Simulation summary

compound  space group  system  method  result
MgLi  R-3m  -  DFT (PBEsol)  lattice constant a 4.819 Å; lattice constant c 5.918 Å; density 1.308 g/cm³; mean distance to the nearest neighbour 2.952 Å; mean distance from Li to its 8 nearest neighbours 2.954 Å
(11-20) CoFe surface  R-3m  8.9 Å slab  DFT-LDA  net magnetic moment 2.10 μB/atom